Simulation summary

the Mn-Pd compound MnPd8 [I4/mmm, No. 139] (biaxially strained by -1.5% in the (110) plane, cell otherwise fixed) was studied in HSE12, where its magnetic moment per atom equals 0.81 Bohr magnetons per atom. Within r²SCAN+rVV10, TlCrO2Cl2 [Pmm2, No. 25] (in the ferromagnetic phase) is found to have a magnetic moment per atom of 0.50 Bohr magnetons per atom. Within DFT (r2SCAN), Ni2GeO4 [Fd-3m] (+3% uniaxial strain along [110]) is found to have a magnetic moment per atom of 0.57 Bohr magnetons per atom. Fe3Co2Ni7 [C2] was studied in DFT (PBEsol), where its magnetic moment per atom equals 1.29 Bohr magnetons per atom. the Li-Tb-Ni-Sn compound LiTbNiSn [F-43m, No. 216] was studied in PBEsol+SOC, where its magnetic moment per atom equals 1.48 Bohr magnetons per atom. Within HLE16, chromium ruthenium phosphide (CrRuP) [Pnma, No. 62] (under biaxial strain of +1.6% in the (001) plane) is found to have a magnetic moment per atom of 0.00 Bohr magnetons per atom. the Co-Ta compound CoTa [Pm-3m, No. 221] was studied in DFT (r2SCAN) (remark: not the ground state), where its magnetic moment per atom equals 0.92 Bohr magnetons per atom. Within r²SCAN+SOC, potassium titanium chloride (KTiCl3) [P6_3/mmc, No. 194] (remark: doubtful) is found to have a magnetic moment per atom of 0.23 Bohr magnetons per atom. Within rev-vdW-DF2, Ti2VSSe5 [P3m1] (+4.5% shear strain between [11-20] and [1-100]) is found to have a magnetic moment per atom of 0.11 Bohr magnetons per atom. Within HSEsol, CoPd3In2 [Cm] is found to have a magnetic moment per atom of 0.32 Bohr magnetons per atom. Within HSE06+D3(BJ), vanadium sulfide (VS2) [P-6m2, No. 187] (with the lattice vectors of MoS2) is found to have a magnetic moment per atom of 0.33 Bohr magnetons per atom. Mn3AsCl2Br [Pm] was studied in DFT (PBEsol), where its magnetic moment per atom equals 2.06 Bohr magnetons per atom. Within DFT-LDA, 1T-VTe2 [P-3m1] (+3% biaxial strain in the (0001) plane) is found to have a magnetic moment per atom of 0.15 Bohr magnetons per atom. Within DFT (PBEsol), the Fe-Co-Pt compound Fe3CoPt2 [P2/m, No. 10] (under biaxial strain of -3.6% in the (010) plane) is found to have a magnetic moment per atom of 1.79 Bohr magnetons per atom. Within DFT (PBEsol), scandium manganese lead silicide (Sc4Mn4PbSi3) [I4mm, No. 107] (in the ferromagnetic phase) is found to have a magnetic moment per atom of 0.71 Bohr magnetons per atom. Within AM05, Pu4As3P [Pm-3m, No. 221] is found to have a magnetic moment per atom of 2.48 Bohr magnetons per atom. Within hybrid DFT (HSE06), silver molybdenum bromide (Ag2MoBr6) [R-3, No. 148] (+0.5% uniaxial deformation along [11-20]) is found to have a magnetic moment per atom of 0.22 Bohr magnetons per atom. Within MS-PBEl, the Lu-Ir-Co compound Lu2IrCo [P4/mmm, No. 123] is found to have a magnetic moment per atom of 0.17 Bohr magnetons per atom. the Co-Ni compound Co3Ni [P-6m2, No. 187] (under biaxial strain of +1% in the (0001) plane) was studied in DFT-LDA, where its magnetic moment per atom equals 1.31 Bohr magnetons per atom. Within DFT-LDA, manganese vanadium boride (MnVB6) [Cm, No. 8] is found to have a magnetic moment per atom of 0.09 Bohr magnetons per atom. the Ti-Ru-Ni-Pt compound Ti2RuNi2Pt5 [P4/mmm, No. 123] was studied in DFT (r2SCAN), where its magnetic moment per atom equals 0.28 Bohr magnetons per atom. Within DFT (r2SCAN), strontium iridium oxide (SrIr2O6) [P-31m, No. 162] is found to have a magnetic moment per atom of 0.23 Bohr magnetons per atom. the Mn-Pd-Al compound Mn2PdAl3 [P4/mmm, No. 123] (spins antiparallel between neighbouring (110) planes) was studied in MS-PBEl, where its magnetic moment per atom equals 0.00 Bohr magnetons per atom. the Co-Ag-Cu compound Co2AgCu [Cm, No. 8] was studied in HSEsol (remark: doubtful: the cells may be in different spin or electronic states, so their differences needn't come from the stated change), where its magnetic moment per atom equals 0.99 Bohr magnetons per atom.